Simulation summary

hexagonal TiB2 (space group P6/mmm), Cr(i) migration by PBEsol on r2SCAN geometries (remark: not checked against measurements; may not be converged with the cell's size) => formation energy of the highest transition state for Cr migration, referenced to bulk Cr 9.91 eV
H-covered AlN(0001), reaction H* + H* → H2(g) (recombinative desorption) at two neighbouring top atoms (Al-H and Al-H), θ(H) = 3/4 of atop sites, 1.00 nm² surface cell by r2SCAN+rVV10 (remark: not checked against measurements) => reaction energy to the separated products 2.64 eV, ΔE_rxn to the adsorbed products, prior to product desorption 2.22 eV, desorption energy of the gas-phase product 0.42 eV
a-InGaO (In:Ga = 1:2), O atom (bonded to 1 In and 2 Ga; 2.71 Å from the defect) at an O vacancy holding one H (charge +1; as H on metal; the missing O was bonded to 2 Ga; nearest metals Ga at 1.8 Å, Ga at 2.0 Å, Ga at 2.7 Å, In at 3.3 Å and In at 3.6 Å) by r2SCAN meta-GGA (remark: such values missed their lab check; a learned potential made the glass) => oxygen-17 quadrupolar coupling C_Q 5.36 MHz, asymmetry parameter η of the electric field gradient tensor 0.58
otherwise H-terminated Ge(110), reaction SiH2Br2(g) → SiH2Br* + Br* (dissociative adsorption) at two bonded surface atoms (bare Ge and bare Ge), 1.36 nm² slab cell by transition-state theory on HSE06-D3(BJ)//r2SCAN+rVV10 (remark: r2SCAN+rVV10 missed its lab check on barriers) => log10 of the number of barrier crossings per second per free site from the gas at 1 Torr, 300 °C 2.9, log10 of the number of barrier crossings per second per free site from the gas at 1 Torr, 400 °C 2.5, log10 of the number of barrier crossings per second per free site from the gas at 1 Torr, 500 °C 2.3, log10 of the surface reaction rate constant in s⁻¹, starting from the adsorbed state, at 300 °C 9.6, log10 of the surface reaction rate constant in s⁻¹, starting from the adsorbed state, at 400 °C 10.0, log10 of the surface reaction rate constant in s⁻¹, starting from the adsorbed state, at 500 °C 10.2
TiN(111) slab capped by a complete layer of NH in place of the next N plane, Cl atom (in Cl3Si; bonded to Si; accepting 2 H bonds from N; one of 3 alike) of the adsorbed product of the step N-H* + SiCl4 → N-SiCl3* + HCl, θ = 1.08 nm⁻² by r2SCAN on r2SCAN+rVV10 geometries (remark: an idealized termination; the product may have lower forms) => Bader atomic charge q(Cl) in the electronic ground state -0.75 e, Bader charge on core-ionised Cl, counting the hole's positive charge -0.09 e, ΔN_Bader of the adsorbate (core-hole state minus ground state, overestimates charge transfer) 0.52
zero-bias MIM junction of FE Hf0.5Zr0.5O2(001) (Pca2_1) with Mo(110) on both sides, 8 cation planes thick, ordered alloy, bcc Mo strained to fit the film, abrupt single-domain model, polarization counted from cubic fluorite, with Zn in place of all the outermost cations and 1 O removed for each outermost cation at its top interface, polarized away from the top interface by RPBE on r2SCAN+rVV10 geometries (remark: the same calculation in HSE06 missed its lab check) => electron Schottky barrier height with polarization pointing away from the interface 2.18 eV, conduction-band offset from the electrode Fermi level (P toward the interface) 1.20 eV, hole Schottky barrier height with polarization pointing away from the interface 2.00 eV, hole injection barrier at the electrode to which the polarization points 2.98 eV
amorphous phase of In-Ga-Zn-O with 2:3:1 cation stoichiometry, O atom (bonded to 2 In and 1 Zn; to 2 In, 1 Ga and 1 Zn without the defect; 2.24 Å from the defect) at an O vacancy (charge +2; the missing O was bonded to 2 In and 2 Zn; nearest metals In at 1.8 Å, Zn at 2.0 Å, Zn at 2.3 Å, In at 3.0 Å and Ga at 3.3 Å) by HSE06 on r2SCAN geometries (remark: such values missed their lab check; a learned potential made the glass) => oxygen-17 quadrupolar coupling C_Q 5.91 MHz
ordered Hf0.5Zr0.5O2 (space group Pc), platinum incorporated on the hafnium sublattice, polar orthorhombic phase, Hf and Zr in alternate (001) planes, charge -3, spin 1/2, about C1 symmetry, nucleus: O with 2 Zr at 2.05 to 2.19 Å and 1 Hf at 2.15 Å, 2.64 Å from the atom with the most spin by PBEsol on HSE06 geometries (remark: this charge is never the stable one; the sign means little, as η is near 1) => eQV_zz/h at the ¹⁷O nucleus -1.28 MHz
the gas-phase oxidative addition Ir(CH2CHCH2)(CO)2 + CH3CH2I → Ir(CH2CHCH2)(C2H5)I(CO)2 by PW6B95-D3(BJ)//ωB97X-D3(BJ) (remark: the same calculation in ωB97M-V missed its lab check on activation energies; backside and radical paths weren't searched) => ΔH‡(298 K) relative to separated reactants on the singlet surface 133.4 kJ mol⁻¹
Cu (space group Fm-3m), Bi migration by the vacancy mechanism, on Cu's site, paired with a vacancy of Cu by optB86b-vdW on r2SCAN geometries (remark: not checked against measurements) => activation energy for migration in three dimensions 0.84 eV, highest transition-state energy among the impurity hops, referenced to the ground-state impurity–vacancy complex 0.24 eV, solute–vacancy binding energy (positive = attractive) 0.59 eV
a-InZnO (In:Zn = 5:1), In atom (bonded to 5 O; to 6 O without the defect; 2.49 Å from the defect) at an O vacancy (charge 0; the missing O was bonded to 4 In; nearest metals In at 1.9 Å, In at 2.3 Å, In at 2.5 Å, In at 2.7 Å and Zn at 3.1 Å) by r2SCAN meta-GGA (remark: such values missed their lab check, which had only other elements; a learned potential made the glass; it may ionize in a larger cell) => ¹¹⁵In NMR quadrupolar coupling parameter C_Q 326 MHz, asymmetry parameter η of the electric field gradient tensor 0.44
the aqueous cleavage of the Si-O bond of Si(OH)2F-OSiH3 (a cluster model of SiO2) by water, 2 further explicit waters, in pure water, associative path by r2SCAN-D4/SMD//B3LYP-D4 (remark: this method missed its lab check) => complexation free energy at 25 °C (reactant complex minus separated reactants) 2.5 kJ mol⁻¹, ΔG_TS1 relative to the sum of the isolated reactants (Si–O bond making, T = 25 °C) 34.9 kJ mol⁻¹, Gibbs free energy at 25 °C of adduct intermediate Int1 referenced to the infinitely separated reactants 29.0 kJ mol⁻¹, relative free energy at 25 °C of the adduct formed as the second intermediate, with the sum of the isolated reactants set to zero 49.0 kJ mol⁻¹, Gibbs free energy of the third intermediate (adduct) relative to the separated reactants at 25 °C 43.2 kJ mol⁻¹, ΔG(isolated reactants → Si–O cleavage TS4) at 25 °C 46.0 kJ mol⁻¹
a-InZnO (In:Zn = 1:2), Zn atom (bonded to 4 O; 3.25 Å from the defect) at an O vacancy (charge 0; the missing O was bonded to 2 In and 1 Zn; nearest metals In at 1.6 Å, Zn at 1.6 Å, In at 2.1 Å, Zn at 2.9 Å and Zn at 3.2 Å) by r2SCAN meta-GGA (remark: not checked against measurements; a learned potential made the glass; with the core hole its sign may differ) => initial-state zinc 1s core-electron binding energy minus its mean value in the film without defects 0.12 eV, Zn 1s BE shift (initial state only, same atom, defective minus pristine) 0.04 eV
amorphous In-Ga oxide (In:Ga = 2:1), O atom (bonded to 4 In; 3.27 Å from the defect) at interstitial H (charge -1; as a hydroxyl; nearest metals Ga at 2.6 Å, In at 2.7 Å, In at 2.7 Å, In at 2.8 Å and Ga at 3.0 Å) by r2SCAN meta-GGA (remark: not checked against measurements; a learned potential made the glass; it may ionize in a larger cell; metals trap two of the electrons, and in HSE06 such forms are almost never as stable as charge +1; without the cell's charged background, about 0.2 eV higher per unit of positive charge; with the core hole its sign may differ) => initial-state oxygen 1s core-electron binding energy minus its mean value in the film without defects 0.16 eV, O 1s BE shift (initial state only, same atom, defective minus pristine) 0.20 eV
CH3 adsorbed on Ru(0001) precovered with 1.3 dmpd per nm², 1.59 nm² cell, dmpd: 2,4-dimethylpentadienyl by rev-vdW-DF2 (remark: this method missed its lab check on clean surfaces) => surface binding energy of the adsorbate, Eb (negative if bound) -2.32 eV
a-GaZnO (Ga:Zn = 1:5), Ga atom (with a share of the trapped electrons; neighbours O at 1.84, 1.86 and 1.95 Å; nearest metal Ga at 2.41 Å; 2.73 Å from the defect) at interstitial H (charge -1; as a hydroxyl; nearest metals Ga at 2.3 Å, Zn at 2.6 Å, Zn at 2.7 Å, Ga at 2.7 Å and Ga at 3.4 Å) by HSE06 on r2SCAN geometries (remark: such values missed their lab check; a learned potential made the glass; metals trap two of the electrons, and in HSE06 such forms are almost never as stable as charge +1; the sign means little, as η is near 1) => ⁷¹Ga C_Q -24.7 MHz, asymmetry parameter η of the electric field gradient tensor 0.86
In2O3 in the amorphous state, In atom (bonded to 4 O; to 5 O without the defect; 2.49 Å from the defect) at an O vacancy with one H 2.5 Å away (charge -1; as H on metal; the missing O was bonded to 3 In; the metals nearest to the vacant site are In at 1.7 Å, In at 2.0 Å, In at 2.5 Å, In at 3.3 Å and In at 4.0 Å) by r2SCAN meta-GGA (remark: such values missed their lab check, which had only other elements; a learned potential made the glass; it may ionize in a larger cell; metals trap two of the electrons, and in HSE06 such forms are almost never as stable as charge +1) => ¹¹⁵In NMR quadrupolar coupling parameter C_Q 271 MHz, asymmetry parameter η of the electric field gradient tensor 0.21
a-GaZnO (Ga:Zn = 1:2), O atom (of those within 4 Å) whose 1s level changes most at an O vacancy (charge +2) by r2SCAN with half a core hole (remark: such values missed their lab check; a learned potential made the glass; most sites include a lasting rearrangement of the glass) => displacement of the oxygen K-edge absorption threshold energy from the same atom's defect-free value, maximum over 31 sites 0.79 eV, 1σ width of the distribution of O K-edge absorption onset shifts over 31 sites 0.44 eV, O K-edge XANES onset energy shift with respect to the same atom in the defect-free host, averaged over the 5 sites where the absorber is bonded to 2 Ga and 1 Zn 0.02 eV, O K-edge XANES onset energy shift with respect to the same atom in the defect-free host, averaged over the 4 sites where the absorber is bonded to 2 Ga and 2 Zn -0.01 eV, O K-edge XANES onset energy shift with respect to the same atom in the defect-free host, averaged over the 6 sites where the absorber is bonded to 1 Ga and 2 Zn -0.42 eV, O K-edge XANES onset energy shift with respect to the same atom in the defect-free host, averaged over the 10 sites where the absorber is bonded to 1 Ga and 3 Zn -0.02 eV
TiSi2 (space group Cmcm), Rh on Si's site, the lowest of the inequivalent sites, rich limits set by the pure elements or spontaneous vacancies, ignoring other compounds by PBEsol on r2SCAN geometries (remark: not checked against measurements) => Rh impurity formation energy in the Ti-rich limit, referenced to bulk Rh -1.62 eV, Rh impurity formation energy in the Si-rich limit, referenced to bulk Rh -0.61 eV
near-interfacial Cu_i defect in an a-Al2O3/a-InGaZnO4 stack, 1.2 Å into the amorphous InGaZnO4 from interface 1, bonded to 4 O at charge +3, bonded to 3 O at charge +1, Fermi level at the VBM of amorphous InGaZnO4, against fcc Cu by HSE06 hybrid DFT (remark: one site in one model; a hybrid's energy for a metal is a doubtful reference; not checked against measurements) => ΔEf, charge state +2 -3.89 eV, ΔEf, charge state +1 -1.85 eV
monolayer of SnS-type PbGeSe2 whose upper sublayer holds Ge and Se and whose lower sublayer holds Pb and Se, polarization flipped uniformly across the cell, lattice held fixed, s = path length covering all atoms by r2SCAN+rVV10 (remark: not checked against measurements) => metal polar displacement (armchair, s = 0.85 Å) -0.22 Å, metal polar displacement (armchair, s = 1.02 Å) -0.31 Å, metal polar displacement (armchair, s = 1.14 Å) -0.38 Å
isolated Fe adatom on single-layer hexagonal BN by transition-state theory on PBEsol with r2SCAN+rVV10's prefactor (remark: the same calculation in r2SCAN+rVV10 missed its lab check on barriers) => adatom hop rate per path along the easy diffusion direction at 25 °C 5.2e+10 s⁻¹
Ti3AlC(001)/amorphous HfO2/Ti3AlC(001), Al atom (bonded to 1 O at 1.84 Å and 8 Ti at 2.67 to 3.21 Å; bonded to the added O; 4.1 Å into the electrode from the electrode's outer plane) at interstitial O (4.0 Å into the electrode from the electrode's outer plane) in a stack by PBEsol ΔSCF on r2SCAN geometries (remark: atoms' shifts narrowly missed their lab check; one small model of the interface; the stack's own moments are left out) => Al 2p core-electron binding energy (CEBE) from the Fermi level, with one-line calibration to experiment 72.89 eV
diamond (C), molybdenum on a lattice site, charge: -1 e, spin state: S = 1/2, approximate point group: -42m (D2d) by r2SCAN on HSE06 geometries => N↑ − N↓ summed over all C atoms 0.28 electrons, N↑ − N↓ summed over all Mo atoms 0.72 electrons